- MgMnBi2S4Cl2 (C2/m), (010) slab, 3.8 Å film: r²SCAN+rVV10 (remark: not the ground state) max. atomic spin moment ms 4.452 μB
- HfVO4 (C2/m), (100) slab, 6.0 Å film: r²SCAN max. atomic spin moment ms 0.804 μB
- LiUO3 (R3c), (11-20) surface, 10.8 Å film: LDA+U max. atomic spin moment ms 0.852 μB
- Rb2MnBr4 (I4/mmm): TASK max. atomic spin moment ms 4.599 μB